DFT results

ErYO2Te (P21/m)
functional: r2SCAN shifted to the HSE06 gap
remark: 4f levels left out
onset of direct absorption at 1 per μm: 3.39 eV
computed onset above band gap: 0.79 eV
onset of direct absorption at 10 per μm: 4.00 eV
direct absorption at 589 nm: 0.00 per μm
efficiency of an ideal solar cell 0.5 μm thick by direct absorption: 1.4 %

B2O6TiZn (#14)
functional: r2SCAN shifted to the HSE06 gap
onset of direct absorption at 1 per μm: 4.50 eV
computed onset above band gap: 0.11 eV
onset of direct absorption at 10 per μm: 4.66 eV
direct absorption at 589 nm: 0.00 per μm
efficiency of an ideal solar cell 0.5 μm thick by direct absorption: 0.0 %

CsS3SiTl (#2)
functional: r2SCAN+rVV10 shifted to the HSE06 gap
onset of direct absorption at 1 per μm: 3.62 eV
computed onset above band gap: 0.33 eV
onset of direct absorption at 10 per μm: 3.87 eV
direct absorption at 589 nm: 0.00 per μm
efficiency of an ideal solar cell 0.5 μm thick by direct absorption: 0.8 %

Cr(N2H5)2(SO4)2 (P-1)
functional: r2SCAN+rVV10 shifted to the HSE06 gap
onset of direct absorption at 1 per μm: 5.70 eV
computed onset above band gap: 1.33 eV
onset of direct absorption at 10 per μm: 6.05 eV
direct absorption at 589 nm: 0.00 per μm
efficiency of an ideal solar cell 0.5 μm thick by direct absorption: 0.0 %

RbPoO2(OH) (P-1)
functional: r2SCAN shifted to the HSE06 gap
onset of direct absorption at 1 per μm: 4.97 eV
computed onset above band gap: 0.54 eV
onset of direct absorption at 10 per μm: 5.25 eV
direct absorption at 589 nm: 0.00 per μm
efficiency of an ideal solar cell 0.5 μm thick by direct absorption: 0.0 %

O3SnSr (#63)
functional: r2SCAN shifted to the HSE06 gap
onset of direct absorption at 1 per μm: 4.16 eV
computed onset above band gap: 0.03 eV
onset of direct absorption at 10 per μm: 5.19 eV
direct absorption at 589 nm: 0.00 per μm
efficiency of an ideal solar cell 0.5 μm thick by direct absorption: 0.0 %

C14H15ClO2S (#2)
functional: r2SCAN+rVV10 shifted to the HSE06 gap
onset of direct absorption at 1 per μm: 4.47 eV
computed onset above band gap: 0.14 eV
onset of direct absorption at 10 per μm: 4.56 eV
direct absorption at 589 nm: 0.00 per μm
efficiency of an ideal solar cell 0.5 μm thick by direct absorption: 0.0 %

KH2PO4 (I-42d)
functional: r2SCAN shifted to the HSE06 gap
onset of direct absorption at 1 per μm: 8.41 eV
computed onset above band gap: 0.81 eV
onset of direct absorption at 10 per μm: 9.17 eV
direct absorption at 589 nm: 0.00 per μm
efficiency of an ideal solar cell 0.5 μm thick by direct absorption: 0.0 %

BaV2F6 (P-31m)
functional: r2SCAN+U shifted to the HSE06 gap
onset of direct absorption at 1 per μm: 5.01 eV
computed onset above band gap: 1.57 eV
onset of direct absorption at 10 per μm: 5.98 eV
direct absorption at 589 nm: 0.00 per μm
efficiency of an ideal solar cell 0.5 μm thick by direct absorption: 0.0 %

Cs3Se6TbTm2 (#12)
functional: r2SCAN+rVV10 shifted to the HSE06 gap
remark: 4f levels left out
onset of direct absorption at 1 per μm: 3.37 eV
computed onset above band gap: 0.80 eV
onset of direct absorption at 10 per μm: 3.46 eV
direct absorption at 589 nm: 0.00 per μm
efficiency of an ideal solar cell 0.5 μm thick by direct absorption: 1.4 %

LiBrF4 (I-4)
functional: r2SCAN shifted to the HSE06 gap
onset of direct absorption at 1 per μm: 5.78 eV
computed onset above band gap: 0.60 eV
onset of direct absorption at 10 per μm: 6.74 eV
direct absorption at 589 nm: 0.00 per μm
efficiency of an ideal solar cell 0.5 μm thick by direct absorption: 0.0 %

Li2GeBr4 (Fdd2)
functional: r2SCAN+rVV10 shifted to the HSE06 gap
onset of direct absorption at 1 per μm: 3.65 eV
computed onset above band gap: 0.42 eV
onset of direct absorption at 10 per μm: 3.73 eV
direct absorption at 589 nm: 0.00 per μm
efficiency of an ideal solar cell 0.5 μm thick by direct absorption: 0.6 %

F5SrY (#123)
functional: r2SCAN shifted to the HSE06 gap
onset of direct absorption at 1 per μm: 9.12 eV
computed onset above band gap: 0.53 eV
onset of direct absorption at 10 per μm: 9.47 eV
direct absorption at 589 nm: 0.00 per μm
efficiency of an ideal solar cell 0.5 μm thick by direct absorption: 0.0 %

C8F8 (#88)
functional: r2SCAN+rVV10 shifted to the HSE06 gap
onset of direct absorption at 1 per μm: 5.59 eV
computed onset above band gap: 0.04 eV
onset of direct absorption at 10 per μm: 5.62 eV
direct absorption at 589 nm: 0.00 per μm
efficiency of an ideal solar cell 0.5 μm thick by direct absorption: 0.0 %

F8GePb2 (#12)
functional: r2SCAN shifted to the HSE06 gap
onset of direct absorption at 1 per μm: 6.26 eV
computed onset above band gap: 0.23 eV
onset of direct absorption at 10 per μm: 6.40 eV
direct absorption at 589 nm: 0.00 per μm
efficiency of an ideal solar cell 0.5 μm thick by direct absorption: 0.0 %

ordered ZnI0.5Cl1.5 (#25)
functional: r2SCAN+rVV10 shifted to the HSE06 gap
onset of direct absorption at 1 per μm: 4.10 eV
computed onset above band gap: 1.28 eV
onset of direct absorption at 10 per μm: 5.51 eV
direct absorption at 589 nm: 0.00 per μm
efficiency of an ideal solar cell 0.5 μm thick by direct absorption: 0.6 %